Computed values

Calculations on barium lanthanum telluride (BaLa5Te8) (I-4) (temperature: 300) with r²SCAN+rVV10 yield a 4-phonon to total scattering rate ratio for heat-carrying modes (phonon BTE, r2SCAN, 300 K) of 8.0 % and a phonon mean free path at which the normalized cumulative κ_L reaches 0.5 (BTE with r2SCAN, T = 300 K) of 10.4 nm. Calculations on strontium copper phosphide (SrCuP) (P6_3/mmc) (temperature: 300) with r²SCAN yield a 4-phonon to total scattering rate ratio for heat-carrying modes (phonon BTE, r2SCAN, 300 K) of 6.4 % and a phonon mean free path at which the normalized cumulative κ_L reaches 0.5 (BTE with r2SCAN, T = 300 K) of 36.7 nm.